Calculated properties

formula  symmetry  case  theory  remark  Zr-91 spin-dipolar hyperfine constant A_dip (A∥ = A_iso + 2A_dip) [MHz]
monoclinic O2Zr  No. 14  lanthanum–tantalum defect pair (La_Zr–Ta_Zr), charge -1, spin 1/2, about C1 symmetry, nucleus: Zr with 7 O at 2.05 to 2.27 Å, 3.41 Å from the atom with the most spin  HSE06  hardly checked against measurements for such a metal; the isotropic part lacks core polarization  0.59
HfO4Zr  No. 7  silicon–tantalum defect pair (Si_Hf–Ta_Hf), polar orthorhombic phase, Hf and Zr in alternate (001) planes, charge 0, spin 1/2, about C1 symmetry, nucleus: Zr with 7 O at 2.06 to 2.26 Å, 3.35 Å from the atom with the most spin  r2SCAN on HSE06 geometries  hardly checked against measurements for such a metal; this charge is never the stable one; the isotropic part lacks core polarization; in a test radical the isotropic part was over 25% off the all-electron value  -1.01